First-principles data

BiAgCs2IBr5 (I4mm, no. 107) by DFT (PBEsol) => calculated energy band gap 0.95 eV
silver arsenate (Ag3AsO4) (P-43n, no. 218) by PBE+D3 (remark: doubtful: it includes the strain energy of another functional's geometry) => E_form -0.60 eV/atom; vs expt.: formation enthalpy = -0.821 eV/atom (cubic, 298 K)
NaGdO2 (I41/amd), (001) surface, 5.3 Å film by DFT (PBE) => ionization potential 4.04 eV
indium (In) (Im-3m, no. 229), substitutional silver, site fraction 1/32 by DFT (r2SCAN) (remark: doubtful: it includes the strain energy of another functional's geometry) => substitution energy 0.01 eV